DFT results

monoclinic ordered Cs0.5Li0.5F (No. 15), element: Cs / r2SCAN / mean screening shift of Cs 3d5/2: 1.84 eV